compound	symmetry	functional	offset of the lowest direct gap above the band gap calculated with DD-RSH-CAM [eV]
cubic O3SrTi	No. 221	DD-RSH-CAM with spin-orbit coupling	0.42
rhombohedral GaMg2O6Sb	No. 146	DD-RSH-CAM with spin-orbit coupling	0.12
monoclinic BiCsO2	No. 15	DD-RSH-CAM with spin-orbit coupling	0.01
Li4Ca3P4	Immm	DD-RSH-CAM	0.23
Th2S3-type O3Ti2	-	DD-RSH-CAM	0.13
tetragonal Al2S2Se	No. 109	DD-RSH-CAM with spin-orbit coupling	0.10
trigonal Al2Ga3La3O14Sn	No. 150	DD-RSH-CAM with spin-orbit coupling	0.18
monoclinic GaNbO4	No. 12	DD-RSH-CAM with spin-orbit coupling	0.27
Ga2GeSe	I-42d	DD-RSH-CAM with spin-orbit coupling	0.00
rhombohedral O6Sn3W	No. 146	DD-RSH-CAM with spin-orbit coupling	0.12
tetragonal O4PbZr	No. 88	DD-RSH-CAM with spin-orbit coupling	0.00
tetragonal BaTe3	No. 113	DD-RSH-CAM with spin-orbit coupling	0.01
δ-O3SiSr	-	DD-RSH-CAM with spin-orbit coupling	0.00
cubic CdO4Sc2	No. 227	DD-RSH-CAM with spin-orbit coupling	0.00
tetragonal HgTe4Zn3	No. 121	DD-RSH-CAM with spin-orbit coupling	0.00
ZrCuSiAs-type AsLaOZn	No. 129	DD-RSH-CAM with spin-orbit coupling	0.00